diamond(110) contacted by VNi3
functional: r²SCAN with HSE06 band edges
remark: this method failed its lab check
Schottky barrier to the conduction band: 4.20 eV
Schottky barrier to the valence band: 1.09 eV

Sb2Te(0001) (P-3m1) contact on RbCaF3(100) (Pm-3m)
functional: r²SCAN+rVV10 with HSE06 band edges
remark: this method failed a lab check: a barrier's change between two metals on one substrate
Schottky barrier to the conduction band: 5.01 eV
Schottky barrier to the valence band: 3.70 eV

BP(001) contacted by Pd2Si
functional: r²SCAN with HSE06 band edges
remark: this method failed a lab check: a barrier's change between two contacts on one III–V crystal; this method failed a lab check: a barrier's change between two nitrides or other such compounds on Si or Ge
Schottky barrier to the conduction band: 1.45 eV
Schottky barrier to the valence band: 0.50 eV

ZnSe(001) contacted by VSi2
functional: r²SCAN with HSE06 band edges
remark: this method failed a lab check: a barrier's change between two contacts on one III–V crystal; this method failed a lab check: a barrier's change between two nitrides or other such compounds on Si or Ge
Schottky barrier to the conduction band: 0.71 eV
Schottky barrier to the valence band: 1.58 eV

NiAs on AlN(000-1)
functional: r²SCAN with HSE06 band edges
remark: this method failed its lab check
Schottky barrier to the conduction band: 2.16 eV
Schottky barrier to the valence band: 3.44 eV

Si(110) contacted by MgB2
functional: r²SCAN with HSE06 band edges
remark: this method failed its lab check
Schottky barrier to the conduction band: 0.67 eV
Schottky barrier to the valence band: 0.45 eV

P-6m2 WN(0001) on P-3m1 MgO2H2(0001)
functional: r²SCAN+rVV10 with HSE06 band edges
remark: this method failed a lab check: a barrier's change between two metals on one substrate
Schottky barrier to the conduction band: 5.58 eV
Schottky barrier to the valence band: 0.97 eV

Si(111) contacted by Ni3Si, with Sn segregated at the interface
functional: r²SCAN with HSE06 band edges
remark: this method failed its lab check
Schottky barrier to the conduction band: 0.55 eV
Schottky barrier to the valence band: 0.56 eV